{"formula": "the aqueous cleavage of the Si-N bond of SiF2-NH in the ring SiF2NH(SiH2NH) (a cluster model of silicon nitride) by HF with H3O⁺", "case": "3 further explicit waters, etchant at 1 mol/L, its parts already together, an alternative to the lowest path found, associative path", "xc": "ωB97M-V/C-PCM//B3LYP-D4", "remark": "this method missed its lab check; a structure keeps a stray imaginary mode; ωB97M-V's Si-N barriers are far below those from measured etch rates", "Gibbs energy barrier at 25 °C (largest rise from the reactants or any minimum reached first) [kJ/mol]": 25.2}
{"formula": "hydroxylated h-La₂O₃(0001) (10.0 OH nm⁻²)", "case": "band of the O-H stretch of weakly hydrogen-bonded OH bonded to three La (the lower in wavenumber of 2 such; one mode per cell), simulation cell of 1.2 nm²", "xc": "rev-vdW-DF2", "remark": "such values missed their lab check in r2SCAN+rVV10; one of several forms of this termination", "harmonic wavenumber [cm-1]": 3582}
{"formula": "AlCTa₂", "sg": "#194", "case": "point defect Mnᵢ", "xc": "PBEsol on r2SCAN geometries", "remark": "not checked against measurements", "solution energy (against bulk Mn) [eV]": 2.07}
{"formula": "gallium monoarsenide (GaAs)", "case": "point defect Rhᵢ, spin magnetic moments of 1 and 0 μB in charge states 0 and -1, respectively", "xc": "HISS", "remark": "other motions may carry the capture; one vibration describes it poorly; such barriers missed their lab check, and real ones can be far lower", "Marcus capture barrier (hole capture at charge -1) [eV]": 0.34}
{"formula": "amorphous-phase In₂O₃", "case": "O atom (bonded to 3 In at 2.07 to 2.22 Å), non-defective cell, melt-quench realization 7", "xc": "r²SCAN", "remark": "such values missed their lab check; a learned potential made the glass", "quadrupole coupling C_Q of ¹⁷O [MHz]": 5.46, "field-gradient asymmetry η": 0.72}
{"formula": "the aqueous cleavage of the Ga-O bond of Ga(OH)2(H2O)-OGa(OH)2(H2O) (a cluster model of Ga2O3) by acid hydrolysis with H3O⁺", "case": "3 further explicit waters, etchant at 1 mol/L, hydrolysis", "xc": "ωB97M-V/SMD//B3LYP-D4", "remark": "this method missed its lab check; includes the metal's uptake of water; the metal may hold too few waters; forms with a further bridge, which can be much lower, were left out", "Gibbs energy of the reactant complex relative to the separated reactants (25 °C) [kJ/mol]": -24.5, "Gibbs energy of the transition state relative to the separated reactants (Ga-O breaks, 25 °C) [kJ/mol]": 17.3, "Gibbs energy of the product complex relative to the separated reactants (25 °C) [kJ/mol]": -6.8}
{"formula": "amorphous In-Ga oxide (In:Ga = 1:2)", "case": "O atom (bonded to 2 In and 1 Ga; 3.44 Å from the defect) at an O vacancy holding one H (charge -1; as H on metal; the missing O was bonded to 3 Ga; nearest metals Ga at 2.0 Å, Ga at 2.0 Å, Ga at 2.6 Å, In at 3.2 Å and Ga at 3.3 Å)", "xc": "r²SCAN", "remark": "not checked against measurements; a learned potential made the glass; metals trap two of the electrons, and in HSE06 such forms are almost never as stable as charge +1; without the cell's charged background, about 0.2 eV higher per unit of positive charge; with the core hole its sign may differ", "initial-state O 1s binding-energy shift (relative to its element's mean in the defect-free film) [eV]": -0.74, "initial-state O 1s binding-energy shift (relative to the same atom without the defect) [eV]": -0.20}
{"formula": "a-In-Zn-O (cation ratio In:Zn = 1:3)", "case": "Zn atom (bonded to 4 O; 2.70 Å from the defect) at interstitial H (charge -1; as a hydroxyl; nearest metals Zn at 2.4 Å, Zn at 2.7 Å, Zn at 2.7 Å, In at 2.8 Å and In at 2.9 Å)", "xc": "LAK on r2SCAN geometries", "remark": "such values missed their lab check; a learned potential made the glass; it may ionize in a larger cell; metals trap two of the electrons, and in HSE06 such forms are almost never as stable as charge +1; includes a lasting rearrangement of the glass", "quadrupole coupling C_Q of ⁶⁷Zn [MHz]": -12.4}